{"formula": "AlCu", "sg": "P4/mmm", "xc": "DFT-r2SCAN", "density of electronic states g(E) within roughly 0.4 eV on either side of the Fermi level [states/eV per atom]": 0.279}
{"formula": "ordered Zr0.25Ti0.75Si2", "sg": "Cm", "case": "neutral Zr on the Ti site (Zr_{Ti}) (site 1 of 2), 24-atom cell", "xc": "DFT-PBEsol", "density of electronic states g(E) within roughly 0.4 eV on either side of the Fermi level [states/eV per atom]": 0.268}
{"formula": "MoSi2C3", "sg": "P3m1", "xc": "rSCAN", "density of electronic states g(E) within roughly 0.4 eV on either side of the Fermi level [states/eV per atom]": 0.313}
{"formula": "pyrite-type PdSe2", "case": "Cu-on-Pd substitution (Cu_{Pd}), 1 in 8", "xc": "DFT-PBE", "density of electronic states g(E) within roughly 0.4 eV on either side of the Fermi level [states/eV per atom]": 0.571}
{"formula": "ordered W0.5Mo0.5Ru3", "sg": "P-6m2", "case": "neutral Ru vacancy (V_{Ru}) (site 1 of 2), 24-atom cell", "xc": "DFT-PBEsol", "density of electronic states g(E) within roughly 0.4 eV on either side of the Fermi level [states/eV per atom]": 0.992}
{"formula": "PtAuSn2", "sg": "P-3m1", "case": "In-on-Sn substitution (In_{Sn}), 1 in 18", "xc": "DFT-PBE", "density of electronic states g(E) within roughly 0.4 eV on either side of the Fermi level [states/eV per atom]": 0.419}
{"formula": "Hf3TiAl2C2", "sg": "P3m1", "case": "Zr substituting for Ti, 1 in 4", "xc": "DFT-r2SCAN", "density of electronic states g(E) within roughly 0.4 eV on either side of the Fermi level [states/eV per atom]": 0.308}
{"formula": "Al2Cu", "sg": "P2/m", "case": "Zn-on-Al substitution (Zn_{Al}) (next to 8 Al and 4 Cu), 1 in 24", "xc": "DFT-PBE", "density of electronic states g(E) within roughly 0.4 eV on either side of the Fermi level [states/eV per atom]": 0.312}
{"formula": "fluorite-type CoSi2", "case": "neutral Si on the Co site (Si_{Co}), 24-atom cell", "xc": "PW91", "density of electronic states g(E) within roughly 0.4 eV on either side of the Fermi level [states/eV per atom]": 0.266}
{"formula": "TiSnSe4", "sg": "P-3m1", "xc": "PBE+D3(BJ)", "density of electronic states g(E) within roughly 0.4 eV on either side of the Fermi level [states/eV per atom]": 0.278}
{"formula": "ordered Sn0.25Si0.25Ge0.5", "sg": "R3m", "case": "In-on-Si substitution (In_{Si}) (site 2 of 2), 1 in 8", "xc": "DFT-PBEsol", "density of electronic states g(E) within roughly 0.4 eV on either side of the Fermi level [states/eV per atom]": 0.121}
{"formula": "Ti3AlCrN5", "sg": "Cm", "xc": "DFT-r2SCAN", "density of electronic states g(E) within roughly 0.4 eV on either side of the Fermi level [states/eV per atom]": 0.334, "spin polarization near E_F [%]": -5.30, "maximum local spin moment [Bohr magnetons]": 2.062, "enthalpy of mixing ΔH_mix from the C2/m end members Ti3Cr2N5 and Ti3Al2N5 [meV per atom]": 2.339}
{"formula": "GeSi9C4", "sg": "Cm", "case": "P substituting for Si (site 4 of 9), 1 in 18", "xc": "DFT-r2SCAN", "density of electronic states g(E) within roughly 0.4 eV on either side of the Fermi level [states/eV per atom]": 0.132}
{"formula": "LiTi2O4", "sg": "I41/amd", "case": "neutral O vacancy, 28-atom cell", "xc": "DFT-r2SCAN", "density of electronic states g(E) within roughly 0.4 eV on either side of the Fermi level [states/eV per atom]": 0.365}
{"formula": "SnCdSeTe", "sg": "R3m", "case": "neutral Sn vacancy (V_{Sn}), 28-atom cell", "xc": "DFT-PBEsol", "density of electronic states g(E) within roughly 0.4 eV on either side of the Fermi level [states/eV per atom]": 0.263}
{"formula": "Hf7ZrC4N4", "sg": "Fmm2", "xc": "DFT-PBE", "density of electronic states g(E) within roughly 0.4 eV on either side of the Fermi level [states/eV per atom]": 0.194}
{"formula": "Hf6ZrN7", "sg": "C2/m", "xc": "DFT (LDA)", "density of electronic states g(E) within roughly 0.4 eV on either side of the Fermi level [states/eV per atom]": 0.317}
{"formula": "ordered W0.5Mo0.5N", "sg": "P63/mmc", "case": "neutral W vacancy (V_{W}), under +0.75% of biaxial strain in the (0001) plane (on the ordered crystal's own axes), 32-atom cell", "xc": "DFT-PBE", "density of electronic states g(E) within roughly 0.4 eV on either side of the Fermi level [states/eV per atom]": 0.396}
{"formula": "PbCdTe2", "sg": "R-3m", "xc": "DFT-PBE", "remark": "doubtful", "density of electronic states g(E) within roughly 0.4 eV on either side of the Fermi level [states/eV per atom]": 0.136}
{"formula": "CoNi3Si8", "sg": "Pm-3m", "case": "Al-on-Si substitution (Al_{Si}), 12.5% Al", "xc": "SCAN", "remark": "doubtful", "density of electronic states g(E) within roughly 0.4 eV on either side of the Fermi level [states/eV per atom]": 0.208}
{"formula": "Hf6Zr8ON13", "sg": "P-1", "xc": "DFT-r2SCAN", "density of electronic states g(E) within roughly 0.4 eV on either side of the Fermi level [states/eV per atom]": 0.306}
{"formula": "NbW2SnS8", "sg": "P-6m2", "case": "neutral S vacancy (V_{S}) (site 1 of 4), 36-atom cell", "xc": "LAK", "density of electronic states g(E) within roughly 0.4 eV on either side of the Fermi level [states/eV per atom]": 0.261}
{"formula": "SnGe2", "sg": "P3m1", "case": "neutral Ge-on-Sn antisite (site 2 of 2), 24-atom cell", "xc": "SCAN", "density of electronic states g(E) within roughly 0.4 eV on either side of the Fermi level [states/eV per atom]": 0.087}
{"formula": "rammelsbergite (NiAs2)", "sg": "Pnnm", "xc": "DFT-PBE", "density of electronic states g(E) within roughly 0.4 eV on either side of the Fermi level [states/eV per atom]": 0.365}